Simulation summary

With PBEsol, we obtain for the band of the antisymmetric Si-Cl stretch of Cl bonded to Si (2 modes per cell) at the reacting site after the step SiCl2(g) + Cl* → SiCl3* (at a surface Ge atom next to Si) on Cl-terminated Si(001)-(2×1) (2.4 nm² surface cell) (remark: not checked against measurements; the product may have lower forms; rough, from few k-points) an IR band intensity per simulation cell (sum over both field directions parallel to the surface) of 240 km/mol.
With PBEsol, we obtain for the band of the O-H stretch of OH bonded to Mo (one mode per cell) at the reacting site after the step O-MoCl4* + H2O + H2O → O-MoCl3(OH)* + HCl + H2O (earlier: MoCl5 binds at O-H and loses Cl as HCl) on SiO₂(101) (α-cristobalite, 4.9 single silanols/nm²) (1.6 nm² surface cell) (remark: not checked against measurements; the product may have lower forms) an infrared intensity I⊥ (per cell, field perpendicular to the surface plane) of 5.8 km/mol.